Simulation summary

| crystal | space group | system | method | Te surface-atom displacement along the outward normal, referenced to the slab center [angstrom] |
|---|---|---|---|---|
| ZrTe5 | Cmcm | (010) surface, ending in 2 Te over Te | r²SCAN+rVV10 | 0.00 |